Calculated properties

* K₃PmHo₂S₆ in C2/m, No. 12: r2SCAN+rVV10 shifted to the HSE06 gap refractive index at 589 nm (perpendicular to the ab plane) 2.17, refractive index at 589 nm (along b) 2.31, refractive index at 589 nm (along a) 2.31
* CoRh3Zn2 in P4/mmm: r²SCAN interband ε2 (0.5 eV) 31, interband ε2 (0.75 eV) 36, interband ε2 (1 eV) 53, interband ε2 (1.25 eV) 34, interband ε2 (1.5 eV) 29, interband ε2 (2 eV) 22
* PbCu₂(TeO₃)₂Cl₂ in P2₁, No. 4: r2SCAN+U energy of formation -1.13 eV per atom
* Mg2Rh2Ge3 in C2/m: r²SCAN volume 16.6 Å³ per atom
* YHf₅N₆ in C2/m, No. 12: r²SCAN states at the Fermi level per eV per atom of its element (Y 4d) 0.30, states at the Fermi level per eV per atom of its element (Hf 5d) 0.47, states at the Fermi level per eV per atom of its element (N 2p) 0.092
* Nb2Se in C2/m: r²SCAN colour CIELAB (L*) 77, colour CIELAB (a*) 0.00, colour CIELAB (b*) 3, colour CIELAB (C*) 3
* Ca₃Rh(CN)₃ in P6₃/m, No. 176: r²SCAN bulk modulus 70 GPa
* KLiAgI₃ in P2₁/m, No. 11: r2SCAN+rVV10 mean Bader basin volume (K) 22.3 Å³, mean Bader basin volume (Li) 4.1 Å³, mean Bader basin volume (Ag) 21.6 Å³, mean Bader basin volume (I) 50.2 Å³
* Ba₂SrCrN₄ in Pmmn, No. 59: r²SCAN gap slope with pressure 21.7 meV/GPa, computed gap slope with log volume -1.48 eV, computed least direct gap slope with log volume -1.51 eV, hydrostatic bulk modulus 68.2 GPa
* Sr₄Zn₃Ga in Pmm2, No. 25: r²SCAN elastic constant (C44) 18.0 GPa, elastic constant (C55) 11.2 GPa, elastic constant (C66) 14.4 GPa
* LaPt2Al2 in I4/mmm: r²SCAN states at the Fermi level per eV per atom of its element (La 5d) 0.83, states at the Fermi level per eV per atom of its element (La 4f) 0.13, states at the Fermi level per eV per atom of its element (Pt 5d) 0.26, states at the Fermi level per eV per atom of its element (Al 3p) 0.57
* ordered Sn₀.₅Si₀.₅Se₂ in P4̄2c, No. 112: r2SCAN+rVV10 shifted to the HSE06 gap refractive index at 589 nm (across c) 2.96, refractive index at 589 nm (along c) 2.78
* Fe₆GaGe in P4/mmm, No. 123: r²SCAN states at the Fermi level 0.45 per eV per atom
* La₁₂Ni₆Si in Im3̄, No. 204: r²SCAN bulk modulus 39 GPa
* Pb₃Si₂O₇ in R3̄c, No. 167: r²SCAN elastic constant (C11) 33.2 GPa, elastic constant (C12) 13.3 GPa, elastic constant (C13) 33.0 GPa, elastic constant (C33) 113 GPa, elastic constant (C44) 20.6 GPa, elastic constant (C14) -5.8 GPa
* Hf₂CBrCl in P3m1, No. 156: r2SCAN+rVV10 energy of formation -1.56 eV per atom